With r2SCAN+rVV10//rev-vdW-DF2, we obtain for CH₃/Ru(0001) (in-plane cell area 1.02 nm²) an adsorption energy per adsorbate averaged over the adlayer, 8.8 per square nanometre, negative if bound of -2.06 eV, an adsorption energy per adsorbate averaged over the adlayer, 9.8 per square nanometre, negative if bound of -1.91 eV and an adsorption energy per adsorbate averaged over the adlayer, 11.8 per square nanometre, negative if bound of -1.57 eV.